Calculated properties

YSc2CuAl3Ge2 in Amm2 by DFT-r2SCAN => R at λ = 450 nm 51 %, R at λ = 550 nm 53 %, R at λ = 633 nm 56 %, R at λ = 650 nm 56 %